Relaxed structures from a DFT study of the aqueous oxidation of the Si-Si bond of SiF2-Si on an edge of a ten-atom cage cut from silicon and capped with H, as on a (100) face (a cluster model of silicon) by H2O2 with HF; 3 further explicit waters, its parts already together, multistep oxidation

They can include metastable forms and fragments. Learned potentials proposed many of the starting structures.

The reactants' complex (3 F, 23 H, 5 O and 10 Si atoms, singlet), relaxed in B3LYP-D4 in a continuum of water:
41
pbc="F F F"
F 3.182 1.57 0.392
Si 1.953 1.077 1.334
F 2.539 1.596 2.787
Si 1.695 -1.233 1.684
Si 0.066 -2.242 0.332
Si -1.92 -0.994 0.377
Si -2.723 -1.029 2.584
Si -1.138 -0.039 4.007
Si 0.859 -1.279 3.885
Si -0.879 2.202 3.339
Si -0.057 2.281 1.136
Si -1.631 1.245 -0.259
O 2.513 -0.443 -1.676
O 1.355 0.294 -1.247
F 1.443 2.397 -2.889
O 1.414 -2.037 -3.598
O -0.173 1.818 -4.549
O -0.955 -0.667 -4.046
H 3.008 -1.934 1.607
H -0.237 -3.565 0.952
H 0.535 -2.499 -1.049
H -2.921 -1.634 -0.526
H -2.975 -2.435 3.006
H -4.01 -0.284 2.671
H -1.644 -0.068 5.411
H 1.863 -0.734 4.84
H 0.558 -2.681 4.287
H 0.046 2.92 4.258
H -2.209 2.868 3.409
H 0.219 3.685 0.719
H -2.927 1.955 -0.066
H -1.262 1.366 -1.692
H 2.134 -1.052 -2.362
H 1.391 1.098 -1.821
H 0.727 2.165 -3.614
H 1.946 -2.133 -4.405
H 1.271 -2.943 -3.278
H -0.95 2.398 -4.495
H -0.505 0.89 -4.353
H -1.463 -0.71 -3.221
H -0.137 -1.19 -3.871

The products' complex (3 F, 23 H, 5 O and 10 Si atoms, singlet), relaxed in B3LYP-D4 in a continuum of water:
41
pbc="F F F"
F 0.253 2.294 -1.366
Si -0.755 1.282 -0.375
F -2.061 1.903 -1.156
Si 0.26 2.154 1.55
Si -0.516 1.029 3.451
Si 0.104 -1.231 3.331
Si 2.45 -1.325 3.395
Si 3.334 -0.278 1.488
Si 2.597 1.951 1.407
Si 2.692 -1.528 -0.393
Si 0.353 -1.614 -0.603
Si -0.61 -2.37 1.405
O -3.196 -0.484 -3.56
O -0.164 -0.105 -1.115
F -1.865 0.336 0.594
O -0.122 2.427 -4.062
O -0.733 -0.035 -3.735
O -3.662 -1.052 -0.965
H -0.051 3.611 1.64
H 0.101 1.591 4.688
H -1.992 1.168 3.588
H -0.438 -1.96 4.517
H 2.91 -2.742 3.446
H 2.948 -0.641 4.622
H 4.825 -0.278 1.568
H 3.219 2.663 2.56
H 3.095 2.601 0.163
H 3.286 -0.954 -1.633
H 3.207 -2.918 -0.234
H -0.025 -2.55 -1.697
H -2.092 -2.461 1.324
H -0.089 -3.764 1.538
H -3.733 0.296 -3.771
H -3.377 -0.684 -2.6
H -1.774 -0.192 -3.705
H -0.857 3.013 -4.302
H 0.03 2.576 -3.102
H -0.435 -0.105 -2.783
H -0.546 0.944 -3.989
H -3.518 -1.991 -0.768
H -3.053 -0.576 -0.362

The products' complex (3 F, 23 H, 5 O and 10 Si atoms, singlet), relaxed in B3LYP-D4 in a continuum of water:
41
pbc="F F F"
F 1.173 1.936 -1.237
Si -0.341 1.323 -0.716
F -1.075 2.203 -1.918
Si 0.039 2.074 1.479
Si -0.67 0.494 3.063
Si 0.62 -1.467 2.996
Si 2.886 -0.915 3.27
Si 3.558 0.575 1.582
Si 2.306 2.545 1.822
Si 3.3 -0.509 -0.486
Si 1.151 -1.39 -0.871
Si 0.408 -2.643 0.975
O -3.486 -0.668 -3.096
O 0.013 -0.228 -1.228
F -1.946 0.837 -0.213
O -3.298 -1.423 -0.655
O -3.739 1.864 -2.709
O -1.022 -0.795 -3.784
H -0.772 3.311 1.693
H -0.529 1.065 4.434
H -2.108 0.158 2.869
H 0.192 -2.364 4.11
H 3.713 -2.154 3.219
H 3.094 -0.287 4.605
H 5.009 0.88 1.761
H 2.541 3.051 3.205
H 2.79 3.591 0.879
H 3.744 0.351 -1.616
H 4.2 -1.701 -0.452
H 1.214 -2.274 -2.066
H -1.007 -3.058 0.749
H 1.238 -3.878 1.064
H -3.655 0.337 -2.986
H -3.457 -1.051 -2.141
H -2.837 2.091 -2.404
H -2.75 -2.213 -0.522
H -2.74 -0.665 -0.366
H -0.766 -0.104 -4.415
H -3.877 2.385 -3.516
H -2.521 -0.738 -3.444
H -0.596 -0.545 -2.935

An intermediate (3 F, 23 H, 5 O and 10 Si atoms, singlet), relaxed in B3LYP-D4 in a continuum of water:
41
pbc="F F F"
F -2.682 -0.179 -1.113
Si -1.043 0.001 -0.801
F -0.861 -1.687 -1.252
Si 0.365 0.785 -2.51
Si 1.973 -0.886 -2.871
Si 3.086 -1.379 -0.86
Si 4.191 0.569 -0.153
Si 2.615 2.26 0.26
Si 1.461 2.711 -1.736
Si 1.176 1.538 1.971
Si 0.036 -0.389 1.274
Si 1.642 -2.053 0.867
O -2.115 2.532 -1.115
O -1.436 1.69 -0.138
F -2.823 1.918 1.825
O -2.231 -3.517 0.254
O -4.057 -1.784 0.577
O -3.799 -0.465 2.707
H -0.361 1.075 -3.781
H 1.343 -2.113 -3.43
H 2.996 -0.426 -3.853
H 4.096 -2.451 -1.105
H 5.151 1.018 -1.201
H 4.972 0.293 1.086
H 3.325 3.498 0.701
H 0.484 3.815 -1.506
H 2.439 3.199 -2.749
H 0.235 2.628 2.348
H 2.009 1.236 3.171
H -0.909 -0.849 2.333
H 2.47 -2.275 2.087
H 0.993 -3.35 0.53
H -1.544 3.322 -1.119
H -2.232 1.821 0.996
H -3.945 -1.266 1.484
H -1.631 -2.993 -0.321
H -1.714 -3.713 1.052
H -3.79 -1.148 -0.127
H -3.342 -2.537 0.528
H -3.106 -0.859 3.261
H -3.438 0.41 2.433
